* Pt2Rh6Co [C2/m, No. 12]: r2SCAN DOS at E_F 1.20 per eV per atom
* Zn5TiHf2 [I4/mmm, No. 139]: r2SCAN DOS at E_F 0.35 per eV per atom
* InPtEu [Pnma, No. 62]: r2SCAN DOS at E_F 0.86 per eV per atom
* Sn3Ir2Ca2 [C2/m, No. 12]: r2SCAN DOS at E_F 0.36 per eV per atom
* Pd3NiTiHf2As4 [Pm, No. 6]: r2SCAN DOS at E_F 0.11 per eV per atom
* ZnPt6Ir [C2/m, No. 12]: r2SCAN DOS at E_F 1.19 per eV per atom
* Ir4Zr3Sc [Pmmm, No. 47]: r2SCAN DOS at E_F 0.74 per eV per atom
* Y4GaSb [C2/c]: r2SCAN DOS at E_F 0.65 per eV per atom